Computed values

Calculations on the manganese molybdenum selenide MnMoSe4 in P-6m2 (300 K) with r2SCAN+rVV10 yield a median mean free path of heat carriers of 120 nm, a median speed of heat-carrying phonons of 2.6 km/s and a median lifetime of heat-carrying phonons of 36 ps. Calculations on Sr2FeAsO6 in Fm-3m (at 600 K) with r2SCAN+U yield a median mean free path of heat carriers of 2.5 nm, a median speed of heat-carrying phonons of 3.7 km/s and a median lifetime of heat-carrying phonons of 0.95 ps.